First-principles data

formula	system	method	remark	result
InAlP2 (P-4m2) with S on 6.25% of the P sites (1.4×10²¹ cm⁻³)	ordered alloy, periodic array of neutral dopants, at the undoped r2SCAN lattice, no spin-orbit coupling	TASK on r²SCAN geometries	the same calculation in HSE06 missed its lab check; the Fermi level is uncertain; the sampled k-points may miss some valleys	Fermi level relative to the valence band maximum 2.855 eV
InN (P63mc) with S on 1.39% of the N sites (4.5×10²⁰ cm⁻³)	periodic array of neutral dopants, at the undoped r2SCAN lattice, no spin-orbit coupling	DFT (r2SCAN)	the same calculation in HSE06 missed its lab check	Fermi level relative to the valence band maximum 1.331 eV; blue shift of the absorption edge 1.367 eV; electron optical effective mass 0.334 mₑ; bare free-carrier plasmon energy 1.36 eV
CdTe:Al (F-43m, N_Al = 9.0×10²⁰ cm⁻³, 6.25% of Cd sites)	periodic array of neutral dopants, at the undoped r2SCAN+rVV10 lattice, no spin-orbit coupling	HSE06 on r²SCAN geometries	this method missed its lab check; the sampled k-points may miss some valleys	Fermi level relative to the valence band maximum 2.645 eV; blue shift of the absorption edge 1.240 eV; electron optical effective mass 0.361 mₑ; bare free-carrier plasmon energy 1.86 eV
ZnTe:Al (F-43m, N_Al = 2.8×10²⁰ cm⁻³, 1.56% of Zn sites)	periodic array of neutral dopants, at the undoped r2SCAN+rVV10 lattice, no spin-orbit coupling	LAK on r²SCAN geometries	the same calculation in HSE06 missed its lab check; the sampled k-points may miss some valleys	Fermi level relative to the valence band maximum 2.511 eV; blue shift of the absorption edge 0.416 eV; electron optical effective mass 0.235 mₑ; bare free-carrier plasmon energy 1.28 eV
3C-SiC (F-43m) with In on 3.7% of the C sites (1.8×10²¹ cm⁻³)	periodic array of neutral dopants, at the undoped r2SCAN lattice, no spin-orbit coupling	HSE06 on r²SCAN geometries	this method missed its lab check; dopant states pin the Fermi level, so the carrier count is an estimate	Fermi level relative to the valence band maximum 2.565 eV
Ce-doped MgZnO2 (Pmc2₁), 12.5% Ce_Zn, 2.6×10²¹ cm⁻³	ordered alloy, periodic array of neutral dopants, at the undoped r2SCAN lattice, no spin-orbit coupling	HSE06 on r²SCAN geometries	this method missed its lab check	Fermi level relative to the valence band maximum 5.353 eV; blue shift of the absorption edge 1.535 eV; electron optical effective mass 0.582 mₑ; bare free-carrier plasmon energy 2.51 eV
I-doped In2O3 (Ia-3, 9.5×10²⁰ cm⁻³, 2.08% of O sites substituted)	periodic array of neutral dopants, at the undoped r2SCAN lattice, no spin-orbit coupling	DFT (r2SCAN)	the same calculation in HSE06 missed its lab check	Fermi level relative to the valence band maximum 2.901 eV; blue shift of the absorption edge 1.268 eV; electron optical effective mass 0.393 mₑ; bare free-carrier plasmon energy 1.83 eV
InAs:Zr (F-43m, N_Zr = 5.6×10²⁰ cm⁻³, 3.12% of In sites)	periodic array of neutral dopants, at the undoped r2SCAN+rVV10 lattice, site symmetry 222, no spin-orbit coupling	TASK on r²SCAN geometries	the same calculation in HSE06 missed its lab check; another form is close in energy, and other methods may prefer it; the band is ill-defined at some k-points; dopant states pin the Fermi level, so the carrier count is an estimate	Fermi level relative to the valence band maximum 1.295 eV; blue shift of the absorption edge 0.655 eV
wurtzite CdSe (P63mc) with Cl on 6.25% of the Se sites (1.1×10²¹ cm⁻³)	periodic array of neutral dopants, at the undoped r2SCAN+rVV10 lattice, no spin-orbit coupling	LAK on r²SCAN geometries	the same calculation in HSE06 missed its lab check	Fermi level relative to the valence band maximum 2.688 eV; blue shift of the absorption edge 1.300 eV; electron optical effective mass 0.479 mₑ; bare free-carrier plasmon energy 1.78 eV
ZnO (hexagonal, P63mc) with 6.25% As occupancy on the Zn site (2.6×10²¹ cm⁻³)	periodic array of neutral dopants, at the undoped r2SCAN lattice, site symmetry m, no spin-orbit coupling	DFT (r2SCAN)	the same calculation in HSE06 missed its lab check; the Fermi level is uncertain	Fermi level relative to the valence band maximum 2.967 eV; blue shift of the absorption edge 1.965 eV